Computed values

Calculations on a neutral Al-on-Ni antisite (site 1 of 3) in Ru2CoNi3Al6 (P3m1, trigonal) (relative to the pure elements, supercell of 36 atoms) with HSE06 hybrid DFT (remark: doubtful: it includes the strain energy of another functional's geometry) yield an energy of formation of 1.17 eV.
With PET-OMat-S (machine-learned potential), we obtain for a neutral Pt vacancy in W2RuPt (I4/mmm) (32-atom cell, from the pure elements) an energy of formation of 4.07 eV.
With r2SCAN+SOC, we obtain for a neutral Al vacancy defect (site 4 of 4) in NbMoAg2Al4 (Pmm2, orthorhombic) (relative to the pure elements, supercell of 32 atoms) (remark: doubtful: it includes the strain energy of another functional's geometry) an energy of formation of 2.92 eV.
With optB88-vdW, we obtain for a neutral Na vacancy (site 1 of 2) in Na2LiRhCl6 (R3) (30-atom cell, from the pure elements) (remark: doubtful: it includes the strain energy of another functional's geometry) an energy of formation of 4.21 eV.
With r2SCAN meta-GGA, we obtain for a neutral In vacancy defect (site 3 of 3) in In5Sn2Bi4 (P2/m, monoclinic) (relative to the pure elements, supercell of 33 atoms) (remark: doubtful: it includes the strain energy of another functional's geometry) an energy of formation of -0.25 eV.
With rev-vdW-DF2, we obtain for a neutral Te vacancy defect in Ag3Te (Pm-3m, cubic) (32-atom cell, Ag-rich growth conditions) (remark: doubtful: it includes the strain energy of another functional's geometry) an energy of formation of 1.19 eV.
With DFT (PBEsol), we obtain for a neutral Sn-on-Ge antisite (site 3 of 12) in SnGe12Si3 (P3m1) (64-atom cell, from the pure elements) an energy of formation of 0.25 eV.
With r2SCAN+D3(BJ), we obtain for a neutral Mg vacancy in Mg2HfIn (P4/mmm) (32-atom cell, from the pure elements) (remark: doubtful: it includes the strain energy of another functional's geometry) an energy of formation of 1.75 eV.
With HSE06 hybrid DFT, we obtain for a neutral Cu-on-Ga antisite in IrPdCuGa (F-43m, cubic) (relative to the pure elements, supercell of 32 atoms) (remark: doubtful: it includes the strain energy of another functional's geometry) an energy of formation of 2.39 eV.
With DFT (PBEsol), we obtain for a neutral Te-on-Se antisite in a sheet of Te2As2Se (60-atom cell, from the pure elements) an energy of formation of 0.44 eV.
With vdW-DF2, we obtain for neutral interstitial C in Ta2V2CN3 (P3m1, trigonal) (relative to the pure elements, supercell of 32 atoms) (remark: doubtful: it includes the strain energy of another functional's geometry) an energy of formation of 1.98 eV.
With HSE06 hybrid DFT, we obtain for a neutral Al-on-Ga antisite (site 3 of 3) in In2Ga3AlSb6 (Pm, monoclinic) (relative to the pure elements, supercell of 24 atoms) (remark: doubtful: it includes the strain energy of another functional's geometry) an energy of formation of -0.08 eV.
Calculations on a neutral Se vacancy defect (site 3 of 3) in Cd3Hg2Se5 (Cm, monoclinic) (relative to the pure elements, supercell of 30 atoms) with PET-OMAD-S (machine-learned potential) yield an energy of formation of 1.91 eV.
With DFT (PBEsol), we obtain for a neutral Se vacancy defect (next to 3 Pb and 3 Sn) in Pb3Sn3S4Se2 (P3m1, trigonal) (relative to the pure elements, supercell of 36 atoms) an energy of formation of 1.95 eV.
With LAK, we obtain for a neutral Hf-on-Sn antisite (site 1 of 2) in HfZrSn2S8 (I-4m2, tetragonal) (relative to the pure elements, supercell of 24 atoms) (remark: doubtful: it includes the strain energy of another functional's geometry) an energy of formation of -3.01 eV.
With DFT (PBEsol), we obtain for a neutral Zn vacancy defect (site 4 of 4) in MgCdZn4Te6 (P1, triclinic) (relative to the pure elements, supercell of 36 atoms) an energy of formation of 2.38 eV.
Calculations on a neutral Ca vacancy defect in CaGeN (P4/nmm, tetragonal) (relative to the pure elements, supercell of 24 atoms) with HSE06 hybrid DFT (remark: doubtful: it includes the strain energy of another functional's geometry) yield an energy of formation of 3.93 eV.
Calculations on a neutral Si-on-Sn antisite in GeSi4C4Sn (I-4, tetragonal) (relative to the pure elements, supercell of 40 atoms) with r2SCAN meta-GGA yield an energy of formation of -0.97 eV.
Calculations on neutral N at an interstitial site in La2Pt4GeSi3 (P-4m2, tetragonal) (relative to the pure elements, supercell of 30 atoms) with HSE06 hybrid DFT (remark: doubtful: it includes the strain energy of another functional's geometry) yield an energy of formation of 0.59 eV.
With PET-OMAD-S (machine-learned potential), we obtain for a neutral Ge-on-Ir antisite (site 2 of 3) in Ca2Ir4ZnGe3 (P-4m2, tetragonal) (relative to the pure elements, supercell of 30 atoms) an energy of formation of 1.56 eV.
Calculations on neutral interstitial Y in Ca4Y3ScTe8 (R-3m, rhombohedral) (relative to the pure elements, supercell of 32 atoms) with HSE06 hybrid DFT (remark: doubtful: it includes the strain energy of another functional's geometry) yield an energy of formation of 2.78 eV.
With r2SCAN+rVV10, we obtain for neutral C at an interstitial site in WCrCo2 (P4/mmm, tetragonal) (relative to the pure elements, supercell of 32 atoms) an energy of formation of -0.11 eV.
Calculations on a neutral Ir-on-Ca antisite in Ca2Ir3ZnGa4 (P-4m2) (30-atom cell, from the pure elements) with r2SCAN meta-GGA yield an energy of formation of 3.68 eV.
Calculations on a neutral Pb vacancy defect (next to 1 S, 2 Se and 2 Te) in Pb6S4SeTe (Cm, monoclinic) (relative to the pure elements, supercell of 36 atoms) with r2SCAN meta-GGA (remark: doubtful: it includes the strain energy of another functional's geometry) yield an energy of formation of 2.05 eV.